Calculated properties

Within DFT-r2SCAN, Si at a Σ = 5 (001) twist boundary in bcc W (ground-state solute position, one solute per 1.00 nm² of boundary) is found to have a closest Si-W separation at the solute atom of 2.62 Å, a net Bader charge of the Si solute of -0.51 e and a Voronoi volume of the Si solute of 15.6 Å3.

Within rev-vdW-DF2, AlH(CH₃)₂ adsorbed on the Al/Sc-terminated (111) surface of Al₃Sc precovered with 2.5 Me-amd per nm² (2.03 nm² cell, Me-amd: N,N'-dimethylacetamidinate) is found to have a shortest adsorbate-surface Al-Al bond length of 2.73 Å, a shortest Al-Sc distance (adsorbate Al, surface Sc) of 2.94 Å, a shortest C-Sc distance (adsorbate C, surface Sc) of 2.81 Å, a shortest H-Al distance (adsorbate H, surface Al) of 1.78 Å, a longest intra-adsorbate Al-C bond length of 2.01 Å and a d(Al–H) in the adsorbate of 1.78 Å.

SiI₃OCH(CH₃)₂* dissociation to SiI₂OCH(CH₃)₂* + I* on the Ti₅Si₃(0001) surface exposing both Si and Ti was studied in harmonic transition-state theory on rev-vdW-DF2 (remark: this method missed its lab check on barriers; the program warned about an electronic state; an adsorbate has partly split; it probably has a faster way to split), where its log10 of the forward rate coefficient in s⁻¹ at 200 °C equals 11.5, its log10 of the forward rate coefficient in s⁻¹ at 300 °C equals 11.7 and its log10 of the forward rate coefficient in s⁻¹ at 400 °C equals 11.8.

The band of the Mo-O stretch of OH bonded to Mo and Zn (mixed with the skeletal bend at Zn bonded to four O; one mode per cell) at the reacting site after the step O-H* + MoO2Cl2 → O-MoO2Cl* + HCl on hydroxylated (0001) surface of wurtzite ZnO with 5.6 bridging OH groups per nm² (supercell cross-section 1.1 nm²) was studied in DFT-PBEsol (remark: not checked against measurements; the slab has an unscreened polarization field; the product may have lower forms; rough, from few k-points), where its IR intensity per cell summed over both in-plane directions equals 370 km/mol.